Calculated properties

formula & case & theory & remark & result \\
\hline
HfSiO4 on (001)-oriented Si & O atom (bonded to 1 Si at 1.64 Å and 2 Hf at 2.09 to 2.31 Å; 1.0 Å into the amorphous HfSiO4 from the interface) in a stack & HSE06 ΔSCF & atoms' shifts narrowly missed their lab check; one small model of the interface & O 1s core-electron binding energy shift (ΔCEBE), with the a-HfSiO4 interior average set to zero -0.14 eV \\
amorphous oxide with a metal composition of In:Ga:Zn = 1:3:2 & O atom (neighbours Ga at 1.86 Å (which has 3 O), Zn at 2.08 Å (4 O), In at 2.29 Å (6 O), In at 2.47 Å (6 O); 2.44 Å from the defect) at an O vacancy holding one H (charge +1; as H on metal; the missing O was bonded to 1 In and 3 Ga; nearest metals Ga at 1.6 Å, Ga at 2.3 Å, In at 2.4 Å, Ga at 2.5 Å and Ga at 3.1 Å) & LAK ΔSCF on r²SCAN geometries & not checked against measurements; a learned potential made the glass; without the cell's charged background, about 0.2 eV higher per unit of positive charge & O 1s chemical shift in binding energy, referenced to the average of all O sites in the defect-free film -0.09 eV \\
amorphous-phase InGaZnO4 & O atom (neighbours Zn at 1.96 Å (which has 4 O), Ga at 2.03 Å (5 O), In at 2.13 Å (5 O), In at 2.29 Å (6 O); 2.71 Å from the defect) at an O vacancy (charge +2; the missing O was bonded to 1 In, 1 Ga and 2 Zn; nearest metals Zn at 2.2 Å, Zn at 2.4 Å, In at 2.4 Å, Ga at 3.0 Å and In at 3.6 Å) & r²SCAN ΔSCF & not checked against measurements; a learned potential made the glass; includes a lasting rearrangement of the glass; without the cell's charged background, about 0.2 eV higher per unit of positive charge & O 1s chemical shift in binding energy, referenced to the average of all O sites in the defect-free film 0.12 eV \\
β-Si3N4 & point defect O_i, charge 0, atom: O with 1 N at 1.52 Å and 1 Si at 1.80 Å, part of the defect & PBEsol ΔSCF on r²SCAN geometries & such values missed their lab check & O 1s XPS chemical shift vs. O on the N site (q = +1) -2.42 eV \\
amorphous oxide with a metal composition of In:Ga:Zn = 2:1:1 & O atom (neighbours Ga at 1.85 Å (which has 4 O), Zn at 1.99 Å (4 O), In at 2.12 Å (6 O), In at 2.33 Å (5 O)), no defects, quench #5 & r²SCAN ΔSCF & not checked against measurements; a learned potential made the glass & O 1s chemical shift in binding energy, referenced to the average of all O sites in the defect-free film 0.31 eV \\
amorphous In-Ga-Zn oxide (In:Ga:Zn = 3:1:2) & O atom (of a hydroxyl; neighbours Ga at 1.92 Å (which has 5 O), Zn at 1.94 Å (5 O); H at 0.988 Å; 0.99 Å from the defect) at an O vacancy holding two H (charge +2; as one H on metal and a hydroxyl; the missing O was bonded to 2 In and 1 Ga; nearest metals In at 2.1 Å, In at 2.4 Å, Ga at 2.4 Å, Ga at 3.2 Å and Zn at 3.5 Å) & LAK ΔSCF on r²SCAN geometries & a learned potential made the glass; without the cell's charged background, about 0.2 eV higher per unit of positive charge & O 1s chemical shift in binding energy, referenced to the average of all O sites in the defect-free film 1.44 eV \\
H-covered Si(100)-p(2×1) with all dimers doubly occupied (one H per dimer Si) & O atom (in C11H21O2; bonded to C, and to Si of the surface; accepting an H bond from O) of reacted 2,2,6,6-tetramethyl-3,5-heptanedione (enol) (turned into C11H21O2 (with H from the slab, on Si)), surface coverage 0.42 nm⁻² & PBEsol ΔSCF on r²SCAN+rVV10 geometries & not checked against measurements; other products may be lower & core-level O 1s binding-energy shift (relative to O bonded to C in gaseous Hthd) -0.64 eV \\
Al2O3 film on the GaN(0001) substrate & O atom (bonded to 3 Al at 1.79 to 2.17 Å; 5.1 Å from the defect's centre; 4.7 Å into the amorphous Al2O3 from the interface at the N face (000-1) of GaN) at an O vacancy (charge 0; 4.8 Å into the amorphous Al2O3 from the interface at the Ga face (0001) of GaN) in a stack & PBEsol ΔSCF on HSE06 geometries & atoms' shifts narrowly missed their lab check; one small model of the interface; the glass has partly ordered & O 1s core-electron binding energy shift (ΔCEBE), zeroed at the interior average of the amorphous Al2O3 film without the defect -0.86 eV; initial-state (IS) core-level shift ΔE_IS of O 1s, with the mean binding energy inside the defect-free amorphous Al2O3 taken as zero -0.53 eV; ΔBE(O 1s), final-state component, w.r.t. avg. BE inside defect-free a-Al2O3 -0.33 eV \\